First-principles data

Compound & Case & Functional & Remark & Mixing enthalpy ΔH_mix with respect to FeS and NiS in the same 2D structure [meV atom⁻¹] \\
\hline
Fe3NiS4 & sheet & DFT-LDA & doubtful: it includes the strain energy of another functional's geometry & -34.76 \\
FeNi3S4 & two-dimensional (2D) nanosheet & DFT-LDA & doubtful: it includes the strain energy of another functional's geometry & -1.686 \\